{"formula": "TiI4* + AlCl2* ⟶ AlCl2I* + TiI3* step at the Al-terminated γ-TiAl (110) slab", "xc": "RPBE//rev-vdW-DF2", "remark": "this method puts whole depositions too far uphill; may include the slab's own magnetism; an adsorbed state has a lower form, perhaps behind a barrier", "reaction energy with each species adsorbed separately [eV]": -1.05}
{"formula": "surface dissociation step SiF2N(CH3)2* + * → SiFN(CH3)2* + F* on Co/Si-terminated CoSi(100)", "xc": "r²SCAN+rVV10//rev-vdW-DF2", "remark": "not checked against measurements; the slab's lower magnetic state isn't used", "reaction energy with each species adsorbed separately [eV]": 0.75}
{"formula": "CH2CCH* → CH2* + CHC* reaction on silicon-terminated IrSi(011) (axes b < a < c)", "xc": "r²SCAN+rVV10//rev-vdW-DF2", "remark": "not checked against measurements", "reaction energy with each species adsorbed separately [eV]": 0.36}
{"formula": "Si(001)-(2×1):H surface with SB steps of the rebonded type, bare only at the reaction site", "case": "reaction C2H2(g) → C2H2* (addition to dangling bonds; one C atom bonds to each site) at two neighbouring rebonded atoms at a step's foot (bare Si and bare Si), 4.73 nm² cell", "xc": "rev-vdW-DF2//r²SCAN+rVV10", "remark": "not checked against measurements", "E(product) − E(separated reactants) [eV]": -3.30}
{"formula": "Si0.5Ge0.5(100)(2×1) with one F per dimer atom", "case": "etch step (*Si)2GeF2 → the surface without it + GeF2(g) (GeF2 leaving; once the site has reacted with 1 F2), at a site where one Ge atom starts bonded to F at 1.72, F at 1.77, Si at 2.39, Si at 2.40 Å, 1.22 nm² cell", "xc": "HSE06-D3(BJ)//r²SCAN+rVV10", "remark": "not checked against measurements; one random arrangement of the alloy", "energy change of the surface reaction up to the adsorbed products, without desorption [eV]": 1.64}
{"formula": "ring-opening step cyclo[CCHCHCHCHCH]* → CHCHCHCHCHC* on N/Ti-terminated TiN(100)", "xc": "r²SCAN+rVV10//rev-vdW-DF2", "remark": "not checked against measurements", "reaction energy with each species adsorbed separately [eV]": 1.87}
{"formula": "amorphous SiO2 film surface with an areal OH density of 4.1/nm²", "case": "reaction O-H* + HfCp(NMe2)3 → O-Hf(C5H5)(NMe2)2* + HNMe2 (HfCp(NMe2)3 = (cyclopentadienyl)tris(dimethylamido)hafnium) at a full inhibitor layer of trimethoxy(propyl)silane (bound by Si(nPr)(OMe)3 + H* → SiC5H13O2* + CH4O; 2.8 per nm²), less one molecule per cell,, 1.45 nm² cell", "xc": "r²SCAN+rVV10", "remark": "not checked against measurements; one patch of a glass that a learned potential made; the slab has a lower form", "ΔE_rxn (separated reactants → separated products) [eV]": -0.63}
{"formula": "NH2/NH-terminated amorphous Si3N4 (4.3 NH2/nm², 4.3 NH/nm²)", "case": "reaction [C5HF6O2]* + Hf(NMe2)4 → NMe2* + [C5HF6O2]Hf(NMe2)3 (Hf(NMe2)4 = tetrakis(dimethylamido)hafnium) at a full inhibitor layer of hexafluoroacetylacetone (enol) (bound by Hhfac + NH2* → C5HO2F6* + NH3; 1.7 per nm²), less one molecule per cell,, 1.16 nm² cell", "xc": "optB88-vdW//r²SCAN+rVV10", "remark": "not checked against measurements; its edge-sharing tetrahedra may be unusually reactive; one patch of a glass that a learned potential made; the slab has a lower form", "energy of the adsorbed products relative to the separated reactants [eV]": -2.11, "ΔE_rxn (separated reactants → separated products) [eV]": -0.79}
{"formula": "amorphous Al2O3 film surface with an areal OH density of 7.2/nm²", "case": "reaction MoCl5 → MoCl4* + Cl* at a full inhibitor layer of isopropanol (bound by iPrOH + OH* → C3H7O* + H2O; 3.6 per nm²), less one molecule per cell,, 1.11 nm² cell", "xc": "r²SCAN+rVV10", "remark": "not checked against measurements; a product has no bond to the surface, and might desorb; a surface atom is drawn up, over an unknown barrier; one patch of a glass that a learned potential made; other bonds change too; the slab has a lower form", "energy of the adsorbed products relative to the separated reactants [eV]": -1.88}
{"formula": "amorphous Ta2O5 film surface with an areal OH density of 4.7/nm²", "case": "reaction Mo(C6H6)2 → Mo(C6H6)* + C6H6, 1.27 nm² cell", "xc": "optB88-vdW//r²SCAN+rVV10", "remark": "not checked against measurements; a structure isn't fully relaxed; one patch of a glass that a learned potential made; the slab has a lower form", "ΔE_rxn (separated reactants → separated products) [eV]": 1.50, "reaction energy from the separated reactants to the separated products, with the surface annealed [eV]": 0.93}
{"formula": "the reaction C2H2* → CHC* + H* on Si-terminated Mo5Si3(110)", "xc": "r²SCAN+rVV10//rev-vdW-DF2", "remark": "not checked against measurements", "reaction energy with each species adsorbed separately [eV]": 0.51}
{"formula": "the reaction cyclo[C(CH2CH3)CH2CH2CH2CH]* → cyclo[C(CH2CH3)CH2CH2CHCH]* + H* on Ni(111)", "xc": "r²SCAN+rVV10//rev-vdW-DF2", "remark": "not checked against measurements", "reaction energy with each species adsorbed separately [eV]": -0.19}
{"formula": "amorphous TiO2 film surface with an areal OH density of 4.1/nm²", "case": "reaction Ru(tmm)(CO)3 → Ru(tmm)(CO)2* + CO (Ru(tmm)(CO)3 = tricarbonyl(trimethylenemethane)ruthenium) at a full inhibitor layer of butanethiol (bound by BuSH + OH* → C4H9S* + H2O; 2.7 per nm²), less one molecule per cell,, 1.46 nm² cell", "xc": "ωB97M-V//r²SCAN+rVV10", "remark": "not checked against measurements; its electronic state is in doubt; one patch of a glass that a learned potential made", "ΔE_rxn (separated reactants → separated products) [eV]": 0.69}
{"formula": "pristine Cu(111)", "case": "reaction HfCl4 → HfCl3* + Cl* at a full inhibitor layer of butylphosphonic acid (bound by BuPO3H2 → PC4H10O3* + ½ H2; 5.4 per nm²), less one molecule per cell,, 1.48 nm² cell", "xc": "optB88-vdW//r²SCAN+rVV10", "remark": "not checked against measurements; the inhibitors move aside, over an unknown barrier; the reference layer relaxed to a lower form", "energy of the adsorbed products relative to the separated reactants [eV]": -1.58}
{"formula": "Ge(100)-(2×1), with one H on each dimer atom", "case": "reaction SiH3Me → SiH2Me* + H* (SiH3Me = methylsilane), 1.28 nm² cell", "xc": "HSE06-D3(BJ)//r²SCAN+rVV10", "remark": "not checked against measurements", "energy of the adsorbed products relative to the separated reactants [eV]": -0.33}
{"formula": "hydrogenated amorphous silicon carbon nitride (SiCN:H) with 21 at.% H (model composition Si46N32C26H28)", "case": "reaction Si-H + NH3 → Si-NH2 + H2 of one molecule with one Si-H bond, mean over 3 typical bonds", "xc": "r²SCAN+rVV10", "remark": "this method missed its lab check on reaction energies; the glass is a bond-switching model; this glass's gap and easiest reactions may be those of defects", "reaction energy ΔE (from the isolated molecule and bare glass, byproduct released as gas, negative if favorable) [eV]": -0.01}
{"formula": "hydrogenated amorphous silicon carbonitride (SiCN:H) with 39% H (modelled as Si36N22C28H54)", "case": "reaction Si-N + HBr → Si-Br + H-N of one molecule with one Si-N bond, at one 1.77 Å bond picked as typical, with the attacked Si bonded to 1 N and 3 C, and the leaving N to 3 Si at angles of 113° and 119° to the bond", "xc": "r²SCAN on r²SCAN+rVV10 geometries", "remark": "the same calculation in r2SCAN+rVV10 missed its lab check on reaction energies; the glass is a bond-switching model", "overall reaction energy from the free gas molecule and guest-free glass to the product (negative if downhill) [eV]": 1.05}
{"formula": "pristine Ir(111)", "case": "reaction SiMe3(NMe2) → C5H14NSi* + H* (by C-H scission; SiMe3(NMe2) = (dimethylamino)trimethylsilane), 1.02 nm² cell", "xc": "RPBE//r²SCAN+rVV10", "remark": "not checked against measurements", "reaction energy from the separated reactants to the adsorbed products, with the surface annealed [eV]": 0.57}
{"formula": "the reaction Al(N(CH3)2)3I* → Al(N(CH3)2)3* + I* on Al/Sc-terminated Al3Sc(111)", "xc": "RPBE//rev-vdW-DF2", "remark": "this method puts whole depositions too far uphill", "reaction energy with each species adsorbed separately [eV]": -0.63}
{"formula": "the reaction Ru(CH3)(Cp)* → Ru(Cp)* + CH3* on Ru(0001)", "xc": "RPBE//rev-vdW-DF2", "remark": "this method puts whole depositions too far uphill", "reaction energy with each species adsorbed separately [eV]": -0.91}
{"formula": "the reaction CH3* → CH2* + H* on Si-terminated NiSi2(111)", "xc": "r²SCAN+rVV10//rev-vdW-DF2", "remark": "not checked against measurements", "reaction energy with each species adsorbed separately [eV]": 1.08}
{"formula": "reaction Al(N(CH3)2)2(Cp)* → Al(N(CH3)2)(Cp)* + N(CH3)2* on Al-terminated θ-CuAl2(001)", "xc": "r²SCAN+rVV10//rev-vdW-DF2", "remark": "this method puts whole depositions too far uphill", "reaction energy with each species adsorbed separately [eV]": -0.04}
{"formula": "reaction Ti(C2H5)CpCl2* → Ti(C2H4)CpCl2* + H* on Al-terminated Al3Ti(110)", "xc": "r²SCAN+rVV10//rev-vdW-DF2", "remark": "this method puts whole depositions too far uphill; a bond is so stretched that an adsorbate may be little more than its pieces", "reaction energy with each species adsorbed separately [eV]": 0.49}
{"formula": "BF3(ads) → BF2(ads) + F(ads) on the Mo(110) surface", "xc": "rev-vdW-DF2", "remark": "not checked against measurements", "reaction energy with each species adsorbed separately [eV]": 0.10}
{"formula": "MoO2Cl* dissociation to MoO2* and Cl* on the Mo/N termination of β-Mo2N(001)", "xc": "optB88-vdW//rev-vdW-DF2", "remark": "this method puts whole depositions too far uphill", "reaction energy with each species adsorbed separately [eV]": -0.34}
{"formula": "SiH2F(ads) → SiH2(ads) + F(ads) on the Rh(211) surface", "xc": "optB88-vdW//rev-vdW-DF2", "remark": "not checked against measurements; a bond is so stretched that an adsorbate may be little more than its pieces", "reaction energy with each species adsorbed separately [eV]": 0.55}
{"formula": "a-SiOC (9 at.% C, H-free, Si42C10O64 supercell)", "case": "reaction Si-C + NH3 → Si-NH2 + H-C of one molecule with one Si-C bond, at one 1.96 Å bond picked for a low product, with the attacked Si bonded to 3 O and 1 C, and the leaving C to 4 Si at angles of 105°, 106° and 127° to the bond", "xc": "r²SCAN+rVV10", "remark": "this method missed its lab check on reaction energies; the glass is a bond-switching model", "overall reaction energy from the free gas molecule and guest-free glass to the product (negative if downhill) [eV]": -2.02}
{"formula": "reaction cyclo[CCHCHCHCH]* → CHCHCHCCH* on Si-terminated MnP-type RhSi(011) (axes b < a < c)", "xc": "rev-vdW-DF2", "remark": "not checked against measurements", "reaction energy with each species adsorbed separately [eV]": 0.63}
{"formula": "reaction (MeCp)* → cyclo[C(CH2)CHCHCHCH]* + H* on Pt(111)", "xc": "r²SCAN+rVV10//rev-vdW-DF2", "remark": "not checked against measurements", "reaction energy with each species adsorbed separately [eV]": -0.47}
{"formula": "the reaction Al(CH3CH(CH2)CH3)(CH2CHCH2)* → Al(CH3CH(CH2)CH3)* + CH2CHCH2* on Al/Rh-terminated RhAl(110)", "xc": "optB88-vdW//rev-vdW-DF2", "remark": "this method puts whole depositions too far uphill", "reaction energy with each species adsorbed separately [eV]": -0.31}
{"formula": "amorphous HfO2 film surface with an areal OH density of 6.7/nm²", "case": "reaction O-H* + RuCpEt(CO)2 → O-RuEt(CO)2* + CpH (RuCpEt(CO)2 = dicarbonyl(cyclopentadienyl)(ethyl)ruthenium), 1.19 nm² cell", "xc": "r²SCAN+rVV10", "remark": "not checked against measurements; one patch of a glass that a learned potential made", "energy of the adsorbed products relative to the separated reactants [eV]": -0.36, "ΔE_rxn (separated reactants → separated products) [eV]": 0.29, "reaction energy from the separated reactants to the separated products, with the surface annealed [eV]": 0.12, "energy required to desorb the gaseous product [eV]": 0.65}
{"formula": "bond scission of adsorbed CH3NH that gives CH3* and NH* on Si-terminated MoSi2(112) with the tetragonal crystal structure", "xc": "RPBE//rev-vdW-DF2", "remark": "not checked against measurements", "reaction energy with each species adsorbed separately [eV]": -0.64}